DFT results

With DFT-r2SCAN, we obtain for RhSCl in #156 a K0 of 26 GPa.